Calculated properties

[r²SCAN] cubic GaP (gallium phosphide) [F-43m], C on P's site at the Ga core of the Lomer edge dislocation, Burgers vector 1/2⟨110⟩, line along ⟨110⟩, glide plane (001), core structure: 5/7 ring, one defect per 15.4 Å of line (remark: the crystal between the cell's cores is strongly sheared): distance from C to its nearest atom (at the core, charge -1) = 1.96 Å, Löwdin charge of C (at the core, charge -1) = -0.79 e, distance of its best site from the core's centre (charge -1) = 5.7 Å, excess Voronoi volume of its best site in the clean core (charge -1) = -7.2 %